Simulation summary

Ir(111) with a quarter monolayer of O adsorbed at fcc hollows in a (2×2) pattern, Cl atom (bonded to Ir of the surface) of reacted Cl2 (split into 2 × Cl (on Ir)), coverage = 0.98/nm2 | r2SCAN on r2SCAN+rVV10 geometries (remark: other products may be lower) | Bader charge of Cl (ground state): -0.38 e | Bader charge of Cl (with the core hole, counting its charge): 0.07 e | adsorbate's gain of Bader electrons with the core hole (which overstates the charge transfer): 0.59
gas-phase DEA reaction CHFBr + e⁻ → CHBr⁻ + F | PBE0-D3(BJ)//ωB97X-D3(BJ) (remark: not checked against measurements) | thermochemical threshold energy at 0 K: 3.45 eV
(3-aminopropyl)triethoxysilane adsorbed on amorphous SiO2 with 4.1 Si-CH3 per nm², adsorbed as the whole molecule, 0.69 per square nanometre | ωB97M-V//r2SCAN+rVV10 (remark: not checked against measurements; one small patch, and a learned potential made the glass) | adsorption energy (negative if bound): -0.99 eV
electron-induced dipolar dissociation of gaseous Al(CF₃)Cl into Cl⁻ and Al(CF₃)⁺ | B2GP-PLYP-D3(BJ)//ωB97X-D3(BJ) (remark: not checked against measurements) | thermochemical threshold energy at 0 K: 8.52 eV
Si(111):H with one H on every top-layer Si atom, after uptake of 1.7 HF per nm², 1.15 nm² surface cell | r2SCAN+rVV10 (remark: a rebuilt layer, which a real surface needn't reach) | mean Bader charge before the modification (surface Si bonded to 1 H of the added atoms): -0.01 e | mean Bader charge after the modification (surface Si bonded to 1 H of the added atoms): 0.69 e | mean length of the intact back bonds to Si before the modification (surface Si bonded to 1 H of the added atoms): 2.348 Å | mean length of the intact back bonds to Si after the modification (surface Si bonded to 1 H of the added atoms): 2.331 Å
adsorbate-free Rh(111), reaction GeH4 → GeH3* + H* (dissociative adsorption), 0.99 nm² surface cell | rev-vdW-DF2//r2SCAN+rVV10 (remark: not checked against measurements; its electronic state is in doubt; other bonds change too; r2SCAN+rVV10's magnetism here may be an artefact) | reaction energy (from the separated reactants to the product): -3.55 eV
amorphous Ga-Zn oxide (Ga:Zn = 2:1), O atom (bonded to 3 Ga; 2.91 Å from the defect) at an O vacancy holding one H (charge -1; as H on metal; the missing O was bonded to 2 Ga and 2 Zn; nearest metals Ga at 1.1 Å, Ga at 1.7 Å, Zn at 2.5 Å, Ga at 3.2 Å and Zn at 3.4 Å) | LAK on r2SCAN geometries (remark: such values missed their lab check; a learned potential made the glass; metals trap two of the electrons, and in HSE06 such forms are almost never as stable as charge +1; includes a lasting rearrangement of the glass) | quadrupole coupling C_Q of ¹⁷O: 4.47 MHz
amorphous InGaZnO4 (cooled at 270 K/ps), O atom (bonded to 1 In and 3 Zn; 2.71 Å from the defect) at an O vacancy holding two H (charge 0; as two H on metals; the missing O was bonded to 2 In, 1 Ga and 1 Zn; nearest metals Ga at 1.8 Å, In at 2.2 Å, In at 2.3 Å, Zn at 2.3 Å and In at 3.6 Å) | DFT-r2SCAN (remark: not checked against measurements; a learned potential made the glass; with the core hole its sign may differ) | initial-state O 1s binding-energy shift (relative to its element's mean in the defect-free film): 0.78 eV | initial-state O 1s binding-energy shift (relative to the same atom without the defect): 0.51 eV
t-phase Hf₀.₅Zr₀.₅O₂ (P42/nmc) with 6.25% La (cation-site basis) and 1.56% compensating O vacancies (O-site basis), on a (111) polar-phase template at +3% epitaxial strain, in its own energetically favored orientation, one Hf₁₅Zr₁₅La₂O₆₃ quasirandom configuration | HSE06 on r2SCAN+rVV10 geometries (remark: not checked against measurements; the tetragonal cell is distorted, and is tetragonal only on average) | highest filled level relative to the polar Pca21 film's (aligned at the anions): 0.01 eV | lowest empty level relative to the polar Pca21 film's (aligned at the anions): 0.41 eV
monoclinic ordered Hf₀.₅Zr₀.₅O₂ in Pc, No. 7, C replacing O (C_O), polar orthorhombic phase, Hf and Zr in alternate (001) planes, charge +1, spin 1/2, on the O site with 2 Hf and 2 Zr at a mean 2.19 Å, about C1 symmetry, nucleus: O with 1 C at 1.43 Å, 2 Zr at 2.14 to 2.17 Å and 2 Hf at 2.72 to 2.75 Å, 1.43 Å from the atom with the most spin | DFT-HSE06 (remark: this charge is never the stable one) | isotropic ¹⁷O hyperfine coupling a: -12.6 MHz | axial ¹⁷O hyperfine coupling b (A∥ = a + 2b): -19.3 MHz | quadrupole coupling eQVzz/h of ¹⁷O: -7.76 MHz | field-gradient asymmetry η: 0.14 | net spin on the atom (in its Voronoi cell): 0.108 electrons | net s spin on the atom (in its PAW sphere): 0.002 electrons
loss of one Br atom from adsorbed Hf(NH₃)Br₄ to the Hf/N-terminated HfN(100) surface, leaving Hf(NH₃)Br₃* and Br* | rev-vdW-DF2 (remark: the program warned about an electronic state) | Hf-Br distance in the transition state (breaking bond): 3.65 Å | magnitude of the transition state's imaginary frequency (rigid slab): 44 cm-1 | net Bader charge on the adsorbate in the transition state: -1.05 e | zero-point correction to the forward barrier: -0.01 eV
zinc and tantalum co-doped AlN, rocksalt phase, at 25% and 12.5% of the cation sites, respectively, fully relaxed, single Al₃₀Zn₁₂Ta₆N₄₈ SQS | r2SCAN+rVV10 (remark: not checked against measurements) | lattice constant a: 4.176 Å
overall ALD reaction Ru(CH₂CHCHCH₂)(CO)₃(g) + 4 HCOOH(g) → Ru(s) + 11 CO(g) + 7 H₂(g) | ωB97M(2) with measured sublimation enthalpies (remark: the same calculation in ωB97M-V missed its lab check) | reaction enthalpy at 298 K: 7.69 eV
the gas-phase reaction NiCp2 → NiCp + Cp | r2SCAN+rVV10//PBE0-D3(BJ) (remark: not checked against measurements) | reaction enthalpy at 298 K: 378.3 kJ/mol
gallium arsenide, Sb replacing Ga (Sb_Ga), charge state +1, 1 unpaired electron, free-carrier scattering neglected, defect concentration 1 × 10²⁰ cm⁻³, T = 300 K, RTA | r2SCAN + T-matrix and Boltzmann transport (remark: this method missed its lab check on dopants that give free carriers; the defect's scattering is probably a little low; leaves out scattering by the defect's spin or reorientation) | phonon frequency (below which 50% of the heat is carried): 2.4 THz | phonon mean free path (below which 50% of the heat is carried): 76 nm
isolated Cu adatom on a monolayer of Ni grown pseudomorphically on Cu(100) | RPBE (remark: not checked against measurements; the added element's arrangement is assumed) | hopping diffusion barrier in the easiest direction: 0.582 eV | barrier for exchange with a surface atom: 0.380 eV
amorphous In-Ga-Zn oxide (In:Ga:Zn = 4:2:3), O atom (bonded to 2 In and 2 Zn; 3.36 Å from the defect) at interstitial H (charge -1; as H on metal; nearest metals Zn at 1.7 Å, In at 2.0 Å, Zn at 2.4 Å, Ga at 3.2 Å and In at 3.2 Å) | LAK on r2SCAN geometries (remark: such values missed their lab check; a learned potential made the glass; usually not the lowest form at this charge) | quadrupole coupling C_Q of ¹⁷O: 2.06 MHz
H interstitial in amorphous In-Ga-O (In:Ga = 2:1), model 8 (180 atoms/cell), Fermi level at EC, reservoir ½H₂ | DD-PBE0 (remark: a learned potential made the glass; the activation energy is too high, to judge by measurements) | lowest formation energy plus long-range migration barrier (charge +1): 0.47 eV
one Cl atom replacing one O atom in amorphous In-Ga oxide (In:Ga atomic ratio 3:1), for EF at the conduction band minimum and ½Cl₂ and ½O₂ reservoirs, at the oxygen site formerly bound to gallium at 1.84 and 1.88 Å and indium at 2.18 Å | DD-PBE0 (remark: a learned potential made the glass; not checked against measurements; one site in one model; the ion has left its site, so it's more like an interstitial near a neutral vacancy) | formation energy (charge -1): 3.42 eV
w-GaN:Lu with Lu at 8.33% of cation sites, fully relaxed, single Ga₄₄Lu₄N₄₈ SQS | r2SCAN+rVV10 (remark: not checked against measurements) | static permittivity perpendicular to c (at fixed strain): 9.82 | static permittivity along c (at fixed strain): 11.11
N_O defect in a-In-Ga-Zn-O with a cation ratio of In:Ga:Zn = 1:3:2, O site, original bond lengths 1.82 Å (Ga) and 1.99, 2.00, 2.02 Å (Zn) | HISS (remark: a learned potential made the glass; not checked against measurements, and a related check on crystals missed; one site in one model) | reaction energy of filling the O vacancy (negative if favourable) (from ½N2, charge 0 when empty and -1 when filled, Fermi level at the conduction band minimum): -0.50 eV | reaction energy of filling the O vacancy (negative if favourable) (from ½N2, charge +2 when empty and -1 when filled, Fermi level at the conduction band minimum): -1.61 eV
one nitrogen atom on defect-free free-standing hexagonal bilayer SiO₂ | transition-state theory on HSE06-D3(BJ) on r2SCAN+rVV10 geometries (remark: not checked against measurements; the atom probably desorbs more easily than it passes; rough, by a factor of ten or more; no tunnelling) | log10 of the rate of crossing the barrier through the sheet in s⁻¹ (from where it lands, 25 °C): 4.0 | log10 of the rate of crossing the barrier through the sheet in s⁻¹ (from where it lands, 400 °C): 7.9
Cl atom loss from gaseous RhCl₃ to form RhCl₂ | PBE0-D3(BJ)//ωB97X-D3(BJ) (remark: not checked against measurements; a ground state's spin is unsure) | bond dissociation energy at 0 K: 2.00 eV
monoclinic gallium oxide, F-H pair (F_O–Hᵢ), most stable geometry for each charge state | DFT-HSE06 (remark: the pair may not be bound; not checked against measurements) | lowest principal value of the elastic dipole (positive if it expands the crystal) (charge +2, Fermi level at the valence band top): 1.3 eV | middle principal value of the elastic dipole (positive if it expands the crystal) (charge +2, Fermi level at the valence band top): 6.9 eV | highest principal value of the elastic dipole (positive if it expands the crystal) (charge +2, Fermi level at the valence band top): 7.1 eV
reaction W((CH3)3CN)2(N(CH3)2)* → W((CH3)3CN)2* + N(CH3)2* on W(110) | r2SCAN+rVV10//rev-vdW-DF2 (remark: this method puts whole depositions too far uphill) | reaction energy (each species adsorbed separately): -0.40 eV
the reaction CH3NH* → CH3* + NH* on Al-terminated RuAl(100) | harmonic transition-state theory on rev-vdW-DF2 (remark: this method missed its lab check on barriers) | log10 of the forward rate constant in s⁻¹ (200 °C): -8.6 | log10 of the forward rate constant in s⁻¹ (300 °C): -4.6 | log10 of the forward rate constant in s⁻¹ (400 °C): -1.8 | log10 of the backward rate constant in s⁻¹ (300 °C, per site at unit coverages): -6.5
free-standing (011) slab of polar orthorhombic (Pca21) ZrO₂ with 8 cation layers, polar axis c, with 1 × (O²⁻ added on the positive face and O²⁻ taken off on the negative face) per 38 Å² cell | one-shot HSE06 on r2SCAN+rVV10 orbitals and geometries (remark: not checked against measurements; it may have no barrier to the lower form; only metastable; the k-mesh can miss a band edge) | electron affinity (from the bulk band edge, polarization's positive face): 2.36 eV | electron affinity (from the bulk band edge, polarization's negative face): 0.93 eV
aqueous [Zn(CH4N2O)(H2O)5]²⁺, octahedral, singlet, ligand bound by 1 carbonyl O; ligand, in any protonation state: urea | ωB97M-V/SMD//B3LYP-D4 with no outer waters | intrinsic atomic orbital charge on Zn: 1.57 e | intrinsic atomic orbital charge on the urea ligand: 0.07 e | mean intrinsic atomic orbital charge per water ligand: 0.07 e | intrinsic atomic orbital charge on the most positive H: 0.436 e
cleavage of the In–N bond by HCl in water for the InCl₂(H₂O)-NH₂ cluster model of InN, with 3 extra waters treated explicitly, 1 mol L⁻¹ preassembled etchant, metal first coordinates the incoming group | PBE0-D3(BJ)/SMD//B3LYP-D4 (remark: this method missed its lab check; includes the metal's uptake of water; the metal may hold too few waters) | Gibbs energy of the reactant complex relative to the separated reactants (25 °C): -46.1 kJ/mol | Gibbs energy of the first transition state relative to the separated reactants (In-Cl forms, 25 °C): -24.5 kJ/mol | Gibbs energy of the intermediate relative to the separated reactants (with the bond whole and a new group other than water on the metal, 25 °C): -53.2 kJ/mol | Gibbs energy of the second transition state relative to the separated reactants (In-N breaks, 25 °C): -5.5 kJ/mol | Gibbs energy of the product complex relative to the separated reactants (25 °C): -41.4 kJ/mol
hydroxylated α-Al2O3(0001), with 15.3 bridging OH per nm², band of the Al-O stretch of OH bonded to two Al (one mode per cell) at the reacting site after the step O-H* + MoF6 → O-MoF5* + HF, 1.4 nm² cell | r2SCAN+rVV10 (remark: such values missed their lab check in r2SCAN+rVV10; the product may have lower forms; less sure, as it couples to atoms that were held) | harmonic wavenumber: 708 cm-1
4H-SiC in P63mc, F on C's site, on the 2b site with 4 Si neighbours at a mean 1.88 Å, with the pure elements as reservoirs | rev-vdW-DF2 with HSE06 band edges (remark: not checked against measurements) | formation energy with Fermi level in mid gap: 1.02 eV | most stable charge with Fermi level in mid gap: 1 e
NH₂/NH-terminated β-Si₃N₄(0001) (6.0 NH₂ nm⁻², 6.0 NH nm⁻²), reaction N-AlMe(OiPr)* + NH3 → N-Al(NH2)(OiPr)* + CH4 (co-reactant's ligand exchange; following N-H* + AlMe2(OiPr) → N-AlMe(OiPr)* + CH4; the grafted Al is bonded to one N and two NH2 of the surface), 1.50 nm² surface cell | transition-state theory on ωB97M-V//r2SCAN+rVV10 (remark: r2SCAN+rVV10 missed its lab check on barriers; a lower path may exist) | log10 of the rate constant of crossing the barrier in s⁻¹ (from the adsorbed state, 300 °C): 1.5 | log10 of the rate constant of crossing the barrier in s⁻¹ (from the adsorbed state, 400 °C): 3.2